Calculated properties

A surface Ir atom (bonded to 9 Ir, and to Hf of the adsorbate; 0.1 Å above the adsorbate-free surface's top heavy atom; one of 2 alike) beside intact adsorbed HfCp(NMe2)3 on pristine Ir(111) (areal coverage of 0.98 per square nanometer) was studied in r2SCAN on r2SCAN+rVV10 geometries (remark: partly dissociated, with a bond stretched by over 18%), where its Bader charge on Ir in the ground state equals -0.35 e and its Bader charge on core-ionised Ir, counting the hole's positive charge equals -0.48 e.
Within r2SCAN meta-GGA, iridium at the tantalum position (Ir_Ta) in Ta5N6 (P63/mcm) (most favorable crystallographically distinct site) is found to have a q_Bader(Ir) of 1.03 e, a local magnetic moment on Ir of 0 μ_B, a V_rel of 0.1 Å3 and a minimum Ir-N distance of 2.14 Å.
Ir migration by the vacancy mechanism in TiAlN2 (I41/amd) (an ordered alloy, on N's site, paired with a vacancy of N) was studied in r2SCAN meta-GGA, where its net atomic charge of Ir from Bader analysis, lowest-energy state equals -2.56 e, its magnetic moment of Ir in the lowest-energy state equals 0.01 μ_B, its defect-induced volume change upon relaxation, lowest-energy state equals 18.4 Å3, its minimum Ir-Al distance in the ground state equals 2.17 Å, its minimum Ir-Ti distance in the ground state equals 2.27 Å and its minimum Ir-N distance in the ground state equals 2.40 Å.
Within r2SCAN meta-GGA, an iridium interstitial defect (Ir_i) in corundum (aluminium oxide) (charge +1, atom: Ir with 6 O at 2.01 to 2.54 Å and 2 Al at 2.20 to 2.36 Å, part of the defect) is found to have a ground-state Bader charge of Ir of 0.09 e.